First-principles data

An O atom (neighbours Ga at 1.89 Å (which has 4 O), Zn at 1.91 Å (3 O), Ga at 2.03 Å (3 O); 2.69 Å from the defect) at an O vacancy (charge 0; the missing O was bonded to 2 Ga and 1 Zn; nearest metals Ga at 1.5 Å, Ga at 1.7 Å, Zn at 2.6 Å, Zn at 3.2 Å and Ga at 3.6 Å) in amorphous Ga-Zn oxide (Ga:Zn = 2:1) was studied in r2SCAN (remark: not checked against measurements; a learned potential made the glass; with the core hole its sign may differ), where its initial-state chemical shift of the O 1s binding energy from its mean in the defect-free film equals 0.59 eV and its initial-state chemical shift of the O 1s XPS binding energy from the same atom's defect-free value equals 0.32 eV.
An O atom (bonded to 1 Ga and 3 Zn; 3.02 Å from the defect) at an O vacancy holding one H (charge -1; as H on metal; the missing O was bonded to 2 In, 1 Ga and 1 Zn; nearest metals In at 2.0 Å, In at 2.2 Å, Zn at 2.5 Å, Ga at 3.0 Å and Zn at 3.1 Å) in a-In–Ga–Zn–O with cation ratio In:Ga:Zn = 2:1:3 was studied in r2SCAN (remark: not checked against measurements; a learned potential made the glass; metals trap two of the electrons, and in HSE06 such forms are almost never as stable as charge +1; without the cell's charged background, about 0.2 eV higher per unit of positive charge; with the core hole its sign may differ), where its initial-state chemical shift of the O 1s binding energy from its mean in the defect-free film equals 0.17 eV and its initial-state chemical shift of the O 1s XPS binding energy from the same atom's defect-free value equals 0.04 eV.